triclinic ScSbSe$_{2}$Te (space group P1), Mg$_\text{Sb}$ center (next to 6 Se), substituted fraction x = 1/6 by rVV10 => substitutional energy -1.6 eV
monoclinic Ga$_{2}$Al$_{2}$NP$_{3}$ (space group Pm), Cd$_\text{Al}$ center (site 1 of 4), substituted fraction x = 1/8 by GGA-PBEsol => substitutional energy 2.1 eV
Zn2SiF8 (space group C2/m), Cl substituting for F (2-fold site), 1 in 24 by TM (remark: doubtful: it includes the strain energy of another functional's geometry) => substitutional energy 4.0 eV
InAl4PAs4 (space group R3m), Ge substituting for As (site 3 of 4), 1 in 16 by LDA (remark: doubtful: it includes the strain energy of another functional's geometry) => substitutional energy 1.6 eV
MgY2HfO6 (space group P21/c), P substituting for O (site 3 of 3), 1 in 24 by TM (remark: doubtful: it includes the strain energy of another functional's geometry) => substitutional energy 8.2 eV
W2NCl8 (space group P-1), O substituting for N, 1 in 4 by BEEF-vdW (remark: doubtful: it includes the strain energy of another functional's geometry) => substitutional energy -1.9 eV
KAs2 (space group C2/m), Ba substituting for K, 1 in 12 by GGA-PBEsol => substitutional energy -0.4 eV
tetragonal Fe$_{6}$AlGe (space group P4/mmm), Zn$_\text{Ge}$ center, substituted fraction x = 1/4 by GGA-PBEsol => substitutional energy 0.6 eV
famatinite-type Cu$_{3}$AsSe$_{4}$, Sb$_\text{Se}$ center, substituted fraction x = 1/16 by PET-MAD-S 1.6 (machine-learned potential) => substitutional energy 0.8 eV
monoclinic GaAl$_{3}$N$_{3}$P (space group Cm), Si$_\text{Al}$ center (site 3 of 6), substituted fraction x = 1/12 by LAK (remark: doubtful: it includes the strain energy of another functional's geometry) => substitutional energy 2.7 eV
B3Si (space group Imma), Co substituting for B (site 4 of 4), 1 in 48 by HSE06 => substitutional energy 2.7 eV
monoclinic ordered W$_{0.75}$Mo$_{0.25}$ (space group C2/m), Nb$_\text{Mo}$ center, substituted fraction x = 1/8 by PET-MAD-S 1.6 (machine-learned potential) => substitutional energy -0.2 eV
orthorhombic ordered In$_{0.75}$Al$_{0.25}$P$_{0.5}$As$_{0.5}$ (space group Amm2), Ge$_\text{As}$ center, substituted fraction x = 1/8 by r²SCAN+SOC (remark: doubtful: it includes the strain energy of another functional's geometry) => substitutional energy 1.7 eV
triclinic La$_{2}$W$_{2}$O$_{9}$ (space group P-1), Hf$_\text{W}$ center (5-fold site), substituted fraction x = 1/4 by r²SCAN (remark: doubtful: two programs disagree under PBEsol) => substitutional energy 1.3 eV
HfGe (space group Fm-3m), As substituting for Ge, 1 in 16 by r²SCAN => substitutional energy -1.0 eV
trigonal Pb$_{3}$Hf$_{2}$SnO$_{9}$ (space group P3m1), Au$_\text{Pb}$ center (site 3 of 3), substituted fraction x = 1/9 by optPBE-vdW (remark: doubtful: it includes the strain energy of another functional's geometry) => substitutional energy 4.3 eV
Ga2Al5P4As3 (space group R3m), N substituting for P (site 3 of 4), 1 in 16 by SevenNet-0 (machine-learned potential) => substitutional energy 0.5 eV
NaP2SbS6 (space group P21), As substituting for P (site 1 of 2), 1 in 8 by TM (remark: doubtful: it includes the strain energy of another functional's geometry) => substitutional energy 1.0 eV
monoclinic NbVMo$_{3}$ (space group C2/c), Ti$_\text{Mo}$ center (next to 7 Mo, 6 Nb and 1 V), substituted fraction x = 1/18 by HSE06 (remark: doubtful: it includes the strain energy of another functional's geometry) => substitutional energy 0.2 eV
Zr5AgSn3 (space group P63/mcm), Cd substituting for Ag, 1 in 4 by PET-OMAD-S (machine-learned potential) => substitutional energy -0.2 eV
MgPt7Sb2P2 (space group C2/m), Bi substituting for Sb, 1 in 8 by GGA-PBEsol => substitutional energy 0.3 eV
InBi (space group P4/nmm), Ge substituting for In, 1 in 16 by HSE06 (remark: doubtful: it includes the strain energy of another functional's geometry) => substitutional energy 0.6 eV
hexagonal TaVGe (space group P-62m), Cr$_\text{V}$ center, substituted fraction x = 1/9 by GGA-PBEsol => substitutional energy 0.4 eV
monoclinic La$_{5}$P$_{4}$S (space group C2/m), As$_\text{P}$ center (site 1 of 2), substituted fraction x = 1/12 by r²SCAN => substitutional energy 0.0 eV
monoclinic ordered In$_{0.8}$Ga$_{0.2}$P$_{0.8}$Sb$_{0.2}$ (space group Cm), Se$_\text{P}$ center (site 2 of 4), substituted fraction x = 1/12 by r²SCAN+D3(BJ) => substitutional energy 0.3 eV
BiSbTe (space group Pnma), Sn substituting for Sb, 1 in 8 by r²SCAN+D3(BJ)-ATM+SOC => substitutional energy 0.4 eV
tetragonal YCuSi (space group P4/nmm), In$_\text{Si}$ center, substituted fraction x = 1/8 by r²SCAN => substitutional energy 1.0 eV
ZrCo2Zn (space group Fm-3m), Mn substituting for Co, 1 in 16 by SevenNet-l3i5 (machine-learned potential) => substitutional energy 0.4 eV
FeCo2AlC (space group P2/m), Mn substituting for Fe, 1 in 6 by r²SCAN+rVV10 (remark: doubtful: it includes the strain energy of another functional's geometry) => substitutional energy -0.3 eV
V3Te2 (space group I4/mmm), P substituting for Te, 1 in 10 by MACE-MPA-0 (machine-learned potential) (remark: doubtful: it includes the strain energy of another functional's geometry) => substitutional energy -0.5 eV
hexagonal MgV$_{4}$AlC$_{2}$ (space group P-6m2), Ge$_\text{Al}$ center, substituted fraction x = 1/4 by r²SCAN => substitutional energy 0.2 eV
trigonal GeBi$_{2}$Sb$_{2}$Te$_{7}$ (space group P-3m1), Br$_\text{Te}$ center (next to 3 Sb), substituted fraction x = 1/21 by GGA-PBEsol (remark: doubtful: it includes the strain energy of another functional's geometry) => substitutional energy -0.2 eV